DFT results

Crystal & Symmetry & System & Theory & Remark & Result & measured \\
\hline
HfZr$_2$Se$_6$ & P$\bar{3}$1c, #163 & (0001)-plane biaxial strain: +2% & GLLB-SC & - & hole effective mass m$_h$* harmonically averaged over directions 0.593 m_e & - \\
tetragonal BaTiO3 & P4mm & - & DFT (PBEsol) & doubtful & hole effective mass m$_h$* harmonically averaged over directions 1.181 m_e & - \\
BaAl$_2$ZrO$_6$ & R32, #155 & cell parameters taken from BaAl$_2$TiO$_6$ & MS1 & - & hole effective mass m$_h$* harmonically averaged over directions 0.979 m_e & - \\
C$_{12}$H$_{36}$Cl$_{12}$O$_6$S$_6$Tc$_3$ & P$\bar{1}$, #2 & - & DFT-LDA & doubtful & hole effective mass m$_h$* harmonically averaged over directions 7.095 m_e & - \\
ordered Bi$_2$S$_{0.5}$Te$_{2.5}$ & Cm, #8 & - & r2SCAN+D3(BJ) & - & hole effective mass m$_h$* harmonically averaged over directions 0.184 m_e & - \\
wolframite-type ScTaO4 & P2/c & +1.2% uniaxial strain along [010] & TM & doubtful & hole effective mass m$_h$* harmonically averaged over directions 3.912 m_e & - \\
KTaI6 & C2/m & - & DFT-LDA & - & hole effective mass m$_h$* harmonically averaged over directions 1.529 m_e & - \\
InAl3STe5 & Cm & at 1.5 GPa & rVV10 & - & hole effective mass m$_h$* harmonically averaged over directions 0.507 m_e & - \\
Na2UO4 & I4/mmm & - & DFT (PBEsol) & - & hole effective mass m$_h$* harmonically averaged over directions 3.865 m_e & - \\
C$_{18}$H$_8$B$_2$N$_4$O$_4$ & P$\bar{1}$, #2 & - & rVV10 & doubtful & hole effective mass m$_h$* harmonically averaged over directions 1.110 m_e & - \\
NaCaPbNbO$_6$ & F$\bar{4}$3m, #216 & - & HSE06 hybrid DFT & doubtful & hole effective mass m$_h$* harmonically averaged over directions 1.401 m_e & - \\
Cs2Au2HfSe4 & C222 & on the lattice of Cs2Ag2HfSe4 & DFT (PBEsol) & - & hole effective mass m$_h$* harmonically averaged over directions 0.656 m_e; Hill-averaged shear modulus G$_H$ 14.63 GPa; aggregate Young's modulus Y (VRH) 36.65 GPa; Poisson's ratio from the Hill-averaged bulk and shear moduli 0.253; polycrystalline longitudinal elastic wave velocity v$_l$ 2.514 km/s & - \\
Be2CuInTe4 & I-42m & - & r2SCAN meta-GGA & - & hole effective mass m$_h$* harmonically averaged over directions 0.265 m_e; Hill-averaged shear modulus G$_H$ 29.16 GPa; aggregate Young's modulus Y (VRH) 74.19 GPa; second-order elastic constant C$_{11}$ 80.61 GPa; second-order elastic constant C$_{12}$ 40.49 GPa & - \\
K$_2$CuCoH$_6$ & P$\bar{3}$m1, #164 & - & DFT (PBEsol) & doubtful & hole effective mass m$_h$* harmonically averaged over directions 1.818 m_e & - \\
ordered In$_{0.8}$Al$_{0.2}$P$_{0.6}$Sb$_{0.4}$ & Imm2, #44 & - & r2SCAN meta-GGA & - & hole effective mass m$_h$* harmonically averaged over directions 0.122 m_e; Hill-averaged shear modulus G$_H$ 30.32 GPa; aggregate Young's modulus Y (VRH) 77.80 GPa; Poisson's ratio from the Hill-averaged bulk and shear moduli 0.283; empirically predicted hardness H$_V$ 4.578 GPa & - \\
Ga$_2$B$_2$P$_3$Sb & R3m, #160 & - & LAK & - & hole effective mass m$_h$* harmonically averaged over directions 0.254 m_e & - \\
BaSr2CaS4 & Cmmm & - & MS0 & - & hole effective mass m$_h$* harmonically averaged over directions 0.609 m_e & - \\
LiNiO6I & P312 & - & TASK & doubtful & hole effective mass m$_h$* harmonically averaged over directions 3.033 m_e & - \\
C16H8Br2P2O2 & P21/c & - & r2SCAN+rVV10 & doubtful: the cells may differ in a second way, such as a distortion that only some of them made, so their differences needn't come from the stated change & hole effective mass m$_h$* harmonically averaged over directions 0.552 m_e & - \\
RaSrSTe & R3m, #160 & - & DFT (PBEsol) & - & hole effective mass m$_h$* harmonically averaged over directions 0.448 m_e; Hill-averaged shear modulus G$_H$ 21.69 GPa; aggregate Young's modulus Y (VRH) 54.79 GPa; second-order elastic constant C$_{11}$ 63.26 GPa; second-order elastic constant C$_{12}$ 22.26 GPa & - \\
AcInOSe$_2$ & P4/nmm, #129 & - & r2SCAN meta-GGA & - & hole effective mass m$_h$* harmonically averaged over directions 0.512 m_e & - \\
WO$_3$ & P$\bar{4}$2$_1$m, #113 & - & optB88-vdW & doubtful & hole effective mass m$_h$* harmonically averaged over directions 1.681 m_e & - \\
TiO2 & I41/a & on the lattice of NbO2 & WC & - & hole effective mass m$_h$* harmonically averaged over directions 1.957 m_e & unstrained TiO2 (anatase, I41/amd): hole mass = 0.8 m_e (298 K) \\
La2TiN2S2 & I4/mmm & - & revTPSS & - & hole effective mass m$_h$* harmonically averaged over directions 0.266 m_e & - \\
In$_3$Al$_3$S$_2$Te$_4$ & Cm, #8 & cell parameters taken from In$_3$Ga$_3$S$_2$Te$_4$ & r2SCAN+D3(BJ) & doubtful & hole effective mass m$_h$* harmonically averaged over directions 0.711 m_e & - \\
ordered Hg$_{0.2}$Zn$_{0.8}$S$_{0.4}$Te$_{0.6}$ & Cm, #8 & (001)-plane biaxial strain: -0.75% & DFT (PBEsol) & - & hole effective mass m$_h$* harmonically averaged over directions 0.155 m_e; elastic strain energy 0.848 meV/atom; average in-plane stress (σ$_{xx}$ + σ$_{yy}$)/2 (tensile > 0) -0.629 GPa & - \\
CS$_2$ & P4$_2$/mnm, #136 & - & vdW-DF-cx & doubtful & hole effective mass m$_h$* harmonically averaged over directions 0.973 m_e & - \\
ThSF$_2$ & Pmmn, #59 & - & mTASK & - & hole effective mass m$_h$* harmonically averaged over directions 0.598 m_e & - \\
Cs$_2$BaF$_4$ & I4/mmm, #139 & - & r2SCAN meta-GGA & doubtful & hole effective mass m$_h$* harmonically averaged over directions 4.643 m_e & - \\
La2AgAuO4 & P-1 & +2% uniaxial strain along [010], other dimensions held & r2SCAN meta-GGA & doubtful & hole effective mass m$_h$* harmonically averaged over directions 0.872 m_e & - \\
SrCuSeF & P4/nmm, #129 & (001)-plane biaxial strain: +0.75% & DFT (PBEsol) & doubtful & hole effective mass m$_h$* harmonically averaged over directions 0.616 m_e & - \\
SnSSe & Ima2, #46 & - & PBEsol+D3 & doubtful: it relaxed to a cell whose proportions differ from the given one's by over 8% & hole effective mass m$_h$* harmonically averaged over directions 1.127 m_e & - \\